Calculated properties

According to r²SCAN, ScNbS4 (P2/c) has a formation energy of -1.42 eV per atom.

At the AFQMC level, TlAsF4 (C2) shows an energy of cohesion of 3.567 eV per atom.

According to PBEsol, tetragonal zircon BVO (-1.6% biaxial strain in the (001) plane) has a lowest zone-center optical phonon frequency (negative if imaginary) of 37.35 cm⁻¹, an average ε_∞ of 5.947, a n_avg (long-wavelength limit, mean over directions) of 2.439 and a double refraction (n_e − n_o) of 0.363. As measured, unstrained BiVO4 (phase not stated) has a refractive index of 2.45 (at 670 nm, mean index).

According to HSE06, LiCuInAlTe2S2 (P1) has a calculated VBM–CBM gap of 2.26 eV.

At the HISS level, HfZrZnGa (F222) shows a cell volume per atom of 18.3 Å³/atom.

According to HSE06, HfZrP2S2 (Imm2) has a cell volume per atom of 17.7 Å³/atom.

At the r²SCAN level, Al4NPAs2 (Pm) shows a formation energy of -0.69 eV per atom.

At the HSE06 level, barium fluoride (P-62m) shows a calculated minimum direct band gap of 8.416 eV. In the lab, BaF2 (fluorite, Fm-3m) shows a smallest direct gap of 11.0 eV (single crystal, Γ15-Γ1 interband transition, above exciton peak, reflection spectra).

According to HSE06, MgAuAgIn (F-43m) (remark: without LO-TO splitting) has a top zone-centre optical mode of 201 cm⁻¹.

According to HSE06, MgYGaSn (Pmmm) has a density of states within about 0.2 eV of the Fermi energy of 0.340 states/eV per atom and a mean Fermi speed of 7.538 10⁵ m/s.

According to r²SCAN, Sc2SbSe (R3m) has a ρ_0λ within the basal plane of 15.32 10⁻¹⁶ Ω m² and a ρ × λ parallel to the c axis of 39.19 10⁻¹⁶ Ω m².

At the PBEsol level, ScSnIO6 (P312) (+2.4% biaxial strain in the (0001) plane, other dimensions held) (remark: without LO-TO splitting) shows a top zone-centre optical mode of 602 cm⁻¹.

According to LDA, Sr2LuAgF8 (I4/mmm) has a calculated minimum direct band gap of 2.968 eV.

At the r2SCAN+D3(BJ)-ATM level, NaAg3ZrSe4 (P-43m) (-2% biaxial strain in the (111) plane) shows an average ε_∞ of 5.292 and a n_avg (long-wavelength limit, mean over directions) of 2.300.

At the HSE06 level, lithium auride (P4/mmm) (3 + 3 superlattice) shows a calculated VBM–CBM gap of 0.00 eV.

At the MACE-MPA-0 (machine-learned potential) level, Au3ZnAl2 (P4/mmm) shows a c44 of 31.49 GPa, a VRH Poisson's ratio of 0.425, an isotropic aggregate V_P of 3.427 km s⁻¹, a transverse acoustic velocity v_T in polycrystalline form of 1.240 km s⁻¹ and a Debye temperature Θ_D from the average sound velocity of 165.2 K.

At the LDA level, MgCd2S2Se (P1) (remark: doubtful: the gap is so narrow that the bands may be crossed or inverted) shows a calculated minimum direct band gap of 0.207 eV.

According to PBEsol, Zn2HfO4 (Fd-3m) has a K_0 of 172 GPa.

At the LDA level, Rb2AsI5 (I4mm) shows an electron band mass of 0.46 m_0.

According to MACE-MPA-0 (machine-learned potential), SrAgPO4 (I-4) has a formation energy of -2.28 eV per atom.

At the PBEsol level, Nb4CSb2P (P-3m1) shows a formation energy of -0.51 eV per atom.

According to optPBE-vdW, BaCd2O3 (P-3m1) (remark: doubtful) has a hole effective mass (harmonic mean over directions) of 1.127 m_0.

According to PBEsol, BeHg6Te7 (R3m) has a formation energy of -0.13 eV per atom.

At the PBEsol level, IrAlCu2 (P4mm) shows a lowest zone-center optical phonon frequency (negative if imaginary) of 134.1 cm⁻¹, a phonon contribution to the basal-plane electrical resistivity at 300 K of 7.156 micro-ohm cm, a phonon contribution to the c-axis resistivity at 300 K of 18.70 micro-ohm cm, an electron-phonon coupling constant λ of 0.201 and an average distance an electron travels between collisions at 300 K of 15.42 nm.